Calculated properties

amorphous Si3N4, surface groups: 4.3 NH2/nm² + 4.3 NH/nm², MoCl5 adsorbed on a full inhibitor layer of 2,2,6,6-tetramethyl-3,5-heptanedione (enol) (bound by Hthd + NH2* → C11H19O2* + NH3; 1.7 per nm²), 1.16 nm² cell
functional: transition-state theory on HSE06-D3(BJ)//r2SCAN+rVV10
remark: not checked against measurements; its electronic state is in doubt; one patch of a glass that a learned potential made; the slab has a lower form; with estimated vibrations
Arrhenius desorption activation energy of the intact molecule at 400 °C: 0.49 eV
common logarithm of k_des in s⁻¹ for the molecularly adsorbed species leaving intact at 250 °C: 11.7
common logarithm of k_des in s⁻¹ for the molecularly adsorbed species leaving intact at 400 °C: 12.7

a-SiO2 with an OH site density of 4.1 sites/nm², (cyclopentadienyl)tris(dimethylamido)hafnium adsorbed on a full inhibitor layer of butyl(dimethylamino)dimethylsilane (bound by SiMe2(nBu)(NMe2) + H* → SiC6H15* + C2H7N; 2.1 per nm²), 1.45 nm² cell
functional: transition-state theory on optB88-vdW//r2SCAN+rVV10
remark: not checked against measurements; one patch of a glass that a learned potential made; the slab has a lower form; with estimated vibrations
Arrhenius desorption activation energy of the intact molecule at 250 °C: 0.99 eV
common logarithm of k_des in s⁻¹ for the molecularly adsorbed species leaving intact at 150 °C: 7.3
common logarithm of k_des in s⁻¹ for the molecularly adsorbed species leaving intact at 250 °C: 9.6
common logarithm of k_des in s⁻¹ for the molecularly adsorbed species leaving intact at 350 °C: 11.1

clean Ru(0001), MoO2Cl2 adsorbed on a full inhibitor layer of butylphosphonic acid (bound by BuPO3H2 → PC4H10O3* + ½ H2; 5.7 per nm²), less one molecule per cell,, 1.57 nm² cell
functional: transition-state theory on optB88-vdW//r2SCAN+rVV10
remark: not checked against measurements; the reference layer relaxed to a lower form; with estimated vibrations
Arrhenius desorption activation energy of the intact molecule at 400 °C: 1.98 eV
common logarithm of k_des in s⁻¹ for the molecularly adsorbed species leaving intact at 250 °C: -1.7
common logarithm of k_des in s⁻¹ for the molecularly adsorbed species leaving intact at 400 °C: 2.6
common logarithm of k_des in s⁻¹ for the molecularly adsorbed species leaving intact at 550 °C: 5.3

a-Al2O3 with an OH site density of 7.2 sites/nm², MoO2Cl2 adsorbed on a full inhibitor layer of butyltrihydroxysilane (bound by Si(nBu)(OH)3 + OH* → SiC4H11O3* + H2O; 3.6 per nm²), less one molecule per cell,, 1.11 nm² cell
functional: transition-state theory on r2SCAN+rVV10
remark: not checked against measurements; one patch of a glass that a learned potential made; the reference layer relaxed to a lower form; the slab has a lower form; with estimated vibrations
Arrhenius desorption activation energy of the intact molecule at 400 °C: 0.80 eV
lg(A/s⁻¹) for desorption of the undissociated molecule, T = 400 °C: 17.3
common logarithm of k_des in s⁻¹ for the molecularly adsorbed species leaving intact at 250 °C: 9.5
common logarithm of k_des in s⁻¹ for the molecularly adsorbed species leaving intact at 400 °C: 11.3
common logarithm of k_des in s⁻¹ for the molecularly adsorbed species leaving intact at 550 °C: 12.3

clean W(110), MoCl5 adsorbed on a full inhibitor layer of benzenethiol (bound by PhSH → C6H5* + S* + ½ H2; 2.0 per nm²), 1.48 nm² cell
functional: transition-state theory on optB88-vdW//r2SCAN+rVV10
remark: not checked against measurements; the inhibitors move aside, over an unknown barrier; with estimated vibrations
Arrhenius desorption activation energy of the intact molecule at 400 °C: 1.72 eV
common logarithm of k_des in s⁻¹ for the molecularly adsorbed species leaving intact at 250 °C: 2.1
common logarithm of k_des in s⁻¹ for the molecularly adsorbed species leaving intact at 400 °C: 5.8
common logarithm of k_des in s⁻¹ for the molecularly adsorbed species leaving intact at 550 °C: 8.1

TiN (100), bare, bis(ethylcyclopentadienyl)ruthenium adsorbed on a full inhibitor layer of N,N-dimethylaniline (bound by PhNMe2 → C8H10N* + ½ H2; 2.2 per nm²), 1.78 nm² cell
functional: transition-state theory on r2SCAN+rVV10
remark: not checked against measurements; its electronic state is in doubt; with estimated vibrations
Arrhenius desorption activation energy of the intact molecule at 250 °C: 0.68 eV
lg(A/s⁻¹) for desorption of the undissociated molecule, T = 250 °C: 18.2
common logarithm of k_des in s⁻¹ for the molecularly adsorbed species leaving intact at 150 °C: 10.1
common logarithm of k_des in s⁻¹ for the molecularly adsorbed species leaving intact at 250 °C: 11.7
common logarithm of k_des in s⁻¹ for the molecularly adsorbed species leaving intact at 350 °C: 12.7